DFT results

HISS gives a N interstitial defect in monoclinic HfO2 (total magnetization (μB): 0 for q = +1, 1 for q = 0, metastable minimum for q = +1) (remark: a lower electronic state was found; from an extrapolated curve; such values missed their lab check) a lattice relaxation energy in charge state 0, starting from the relaxed structure of charge state +1 of 5.56 eV.